DFT results

single Pt adatom at a square-microfacet (A-type) step on the Ir(111) surface by r2SCAN+rVV10 => distance to the nearest Ir atom at the step's foot 2.59 Å, AIM atomic charge at the step's foot -0.18 e, absolute value of the Hirshfeld magnetic moment at the step's foot 0.00 μ_B